With r²SCAN ΔSCF, we obtain for an O atom (of a hydroxyl; neighbours Zn at 1.98 Å (which has 4 O), In at 2.20 Å (6 O), In at 2.46 Å (6 O); H at 0.980 Å; 0.98 Å from the defect) at interstitial H (charge +1; as a hydroxyl; nearest metals Zn at 2.4 Å, In at 2.7 Å, In at 2.9 Å, Zn at 2.9 Å and In at 2.9 Å) in amorphous InGaZnO4 (remark: a learned potential made the glass; includes a lasting rearrangement of the glass; without the cell's charged background, about 0.2 eV higher per unit of positive charge) an O 1s XPS binding energy shift vs. the mean over O atoms in the defect-free film of 1.44 eV.